Q: What does r2SCAN give for tetragonal Zr9Ni2P4 [P4/mbm]?
A: The reflectance at 450 nm is 43 %, the reflectance at 550 nm is 49 %, the reflectance at 633 nm is 52 % and the reflectance at 650 nm is 52 %.

Task: estimate the r2SCAN+rVV10 result for triclinic AgI2Br4 [P1].
Answer: reflectance at 450 nm 27 %, reflectance at 550 nm 27 %, reflectance at 633 nm 30 % and reflectance at 650 nm 32 %

Task: estimate the r2SCAN result for LuRu2Si2 [I4/mmm].
Answer: reflectance at 450 nm 40 %, reflectance at 550 nm 46 %, reflectance at 633 nm 46 % and reflectance at 650 nm 46 %

Q: What does r2SCAN give for orthorhombic SrPd2Ge [Pnma]?
A: The reflectance at 450 nm is 46 %, the reflectance at 550 nm is 49 %, the reflectance at 633 nm is 46 % and the reflectance at 650 nm is 45 %.

Q: What does r2SCAN give for tetragonal FePt6Zn [P4/mmm]?
A: The reflectance at 450 nm is 65 %, the reflectance at 550 nm is 67 %, the reflectance at 633 nm is 69 % and the reflectance at 650 nm is 69 %.

Task: estimate the r2SCAN result for Y2Nb2GeSi [P4mm].
Answer: reflectance at 450 nm 55 %, reflectance at 550 nm 49 %, reflectance at 633 nm 48 % and reflectance at 650 nm 49 %

Q: What does r2SCAN give for cubic MnRhPdZn [F-43m]?
A: The reflectance at 450 nm is 53 %, the reflectance at 550 nm is 55 %, the reflectance at 633 nm is 55 % and the reflectance at 650 nm is 55 %.

Q: What does r2SCAN give for tetragonal LaAuZn2Ge [I4mm]?
A: The reflectance at 450 nm is 52 %, the reflectance at 550 nm is 55 %, the reflectance at 633 nm is 56 % and the reflectance at 650 nm is 56 %.

Task: estimate the r2SCAN result for orthorhombic Sc6CuC4 [Cmcm].
Answer: reflectance at 450 nm 41 %, reflectance at 550 nm 45 %, reflectance at 633 nm 44 % and reflectance at 650 nm 44 %

Q: What does r2SCAN give for monoclinic Sc2Ga2Al3 [C2/m]?
A: The reflectance at 450 nm is 54 %, the reflectance at 550 nm is 55 %, the reflectance at 633 nm is 54 % and the reflectance at 650 nm is 55 %.

Q: What does r2SCAN give for orthorhombic AgZnAl14 [Amm2]?
A: The reflectance at 450 nm is 91 %, the reflectance at 550 nm is 90 %, the reflectance at 633 nm is 89 % and the reflectance at 650 nm is 89 %.

Task: estimate the r2SCAN result for tetragonal Mg2ZrPd9 [P4/mmm].
Answer: reflectance at 450 nm 63 %, reflectance at 550 nm 66 %, reflectance at 633 nm 57 % and reflectance at 650 nm 55 %

Task: estimate the r2SCAN result for orthorhombic Sr2Cu3Si5 [Ibam].
Answer: reflectance at 450 nm 49 %, reflectance at 550 nm 50 %, reflectance at 633 nm 50 % and reflectance at 650 nm 49 %

Q: What does r2SCAN give for orthorhombic YAu2Si [Pnma]?
A: The reflectance at 450 nm is 53 %, the reflectance at 550 nm is 52 %, the reflectance at 633 nm is 51 % and the reflectance at 650 nm is 51 %.

Q: What does r2SCAN give for orthorhombic Mg5In3 [Fmmm]?
A: The reflectance at 450 nm is 84 %, the reflectance at 550 nm is 86 %, the reflectance at 633 nm is 84 % and the reflectance at 650 nm is 83 %.

Q: What does r2SCAN give for RhAuZn6 [Fmmm]?
A: The reflectance at 450 nm is 61 %, the reflectance at 550 nm is 65 %, the reflectance at 633 nm is 66 % and the reflectance at 650 nm is 67 %.

Task: estimate the r2SCAN result for LaNiPdAs2 [P4/nmm].
Answer: reflectance at 450 nm 42 %, reflectance at 550 nm 42 %, reflectance at 633 nm 45 % and reflectance at 650 nm 46 %

Task: estimate the r2SCAN result for hexagonal Sc6IrSn2 [P-62m].
Answer: reflectance at 450 nm 39 %, reflectance at 550 nm 41 %, reflectance at 633 nm 39 % and reflectance at 650 nm 40 %

Task: estimate the r2SCAN result for cubic HfZrRuRh [F-43m].
Answer: reflectance at 450 nm 39 %, reflectance at 550 nm 41 %, reflectance at 633 nm 48 % and reflectance at 650 nm 49 %

Task: estimate the r2SCAN result for orthorhombic Ba2RhPtSn4 [Amm2].
Answer: reflectance at 450 nm 41 %, reflectance at 550 nm 40 %, reflectance at 633 nm 40 % and reflectance at 650 nm 40 %

Task: estimate the r2SCAN result for rhombohedral La2AuAl6Si4 [R-3m].
Answer: reflectance at 450 nm 48 %, reflectance at 550 nm 47 %, reflectance at 633 nm 46 % and reflectance at 650 nm 47 %

Q: What does r2SCAN give for WPt2 [Cmcm]?
A: The reflectance at 450 nm is 61 %, the reflectance at 550 nm is 57 %, the reflectance at 633 nm is 55 % and the reflectance at 650 nm is 55 %.

Task: estimate the r2SCAN result for monoclinic Ag3Zn2 [C2/m].
Answer: reflectance at 450 nm 64 %, reflectance at 550 nm 72 %, reflectance at 633 nm 87 % and reflectance at 650 nm 88 %

Task: estimate the r2SCAN result for tetragonal LaScCu2As4 [P4mm].
Answer: reflectance at 450 nm 48 %, reflectance at 550 nm 46 %, reflectance at 633 nm 46 % and reflectance at 650 nm 47 %

Q: What does r2SCAN give for monoclinic Y2RhCu2 [C2/m]?
A: The reflectance at 450 nm is 52 %, the reflectance at 550 nm is 53 %, the reflectance at 633 nm is 55 % and the reflectance at 650 nm is 56 %.

Task: estimate the r2SCAN result for TaVB4 [P6/mmm].
Answer: reflectance at 450 nm 49 %, reflectance at 550 nm 61 %, reflectance at 633 nm 72 % and reflectance at 650 nm 73 %

Task: estimate the r2SCAN result for orthorhombic NbGe [P212121].
Answer: reflectance at 450 nm 48 %, reflectance at 550 nm 49 %, reflectance at 633 nm 54 % and reflectance at 650 nm 54 %

Task: estimate the r2SCAN result for hexagonal LaRh6Sn3Si [P-6m2].
Answer: reflectance at 450 nm 51 %, reflectance at 550 nm 52 %, reflectance at 633 nm 53 % and reflectance at 650 nm 54 %

Task: estimate the r2SCAN result for Ti3NbGe2C2 [P3m1].
Answer: reflectance at 450 nm 48 %, reflectance at 550 nm 45 %, reflectance at 633 nm 49 % and reflectance at 650 nm 49 %

Q: What does r2SCAN give for monoclinic Y2Pt2Ga3 [C2/m]?
A: The reflectance at 450 nm is 49 %, the reflectance at 550 nm is 51 %, the reflectance at 633 nm is 57 % and the reflectance at 650 nm is 58 %.

Q: What does r2SCAN give for monoclinic TaW2Mo8 [C2/m]?
A: The reflectance at 450 nm is 59 %, the reflectance at 550 nm is 57 %, the reflectance at 633 nm is 60 % and the reflectance at 650 nm is 61 %.

Q: What does r2SCAN+rVV10 give for tetragonal Ca2La2Sb2N [I4/mmm]?
A: The reflectance at 450 nm is 36 %, the reflectance at 550 nm is 35 %, the reflectance at 633 nm is 31 % and the reflectance at 650 nm is 30 %.